Simulation summary

Crystal & Space group & Functional & Density of states within about 0.2 eV of the Fermi energy [states/eV per atom] & Hill shear modulus [GPa] & Modulus of elasticity (Hill average) [GPa] & Elastic tensor component C11 [GPa] & Elastic tensor component C12 [GPa] & Elastic tensor component C13 [GPa] \\
\hline
CuHf₂Sb₃ & P-4m2 & PBEsol & 0.562 & 52.52 & 135.4 & 157.9 & 85.38 & 74.56 \\